Formula; System; Method; Remark; Oxygen-17 quadrupolar coupling C_Q [MHz]
amorphous phase of InGaZnO4 (270 K/ps quench); O atom (bonded to 3 In and 1 Zn at 1.95 to 2.24 Å), defect-free, quenched sample 3; LAK on r2SCAN geometries; "such values missed their lab check; a learned potential made the glass"; 1.63